First-principles data

a regular Al-O bond near the interface of Al2O3 on Ge(001), 0.9 Å into the amorphous Al2O3 from interface 1, the upper (001) face of Ge against Al2O3, total charge 0, reaction: Al-O + H2O → Al-OH + H-O; r²SCAN+rVV10 (remark: one path at one site in one model; an end point may not be fully relaxed; the end is hardly a minimum; not checked against measurements); energy of the final state relative to the neutral site alone and H2O in the gas -0.08 eV
an O vacancy near the interface of amorphous Al2O3 on amorphous SiO2, 0.9 Å into the amorphous SiO2 from interface 1, total charge 0, reaction: Si-Si + H2O → Si-OH + H-Si; HSE06 (remark: one path at one site in one model; an end point may not be fully relaxed; the path dips below its end; the products have a lower arrangement; not checked against measurements); energy of the final state relative to the neutral site alone and H2O in the gas 0.64 eV
ordinary In–O bond near the interface between the Al₂O₃ film and the cation-terminated In₀.₅Ga₀.₅As(001) surface, 0.5 Å into the amorphous Al2O3 from interface 1, the upper cation-terminated (001) face of In0.5Ga0.5As against Al2O3, total charge 0, reaction: In-O + H2O → In-OH + H-O; RPBE (remark: one path at one site in one model; the products have a lower arrangement; not checked against measurements); energy of the final state relative to the neutral site alone and H2O in the gas 0.96 eV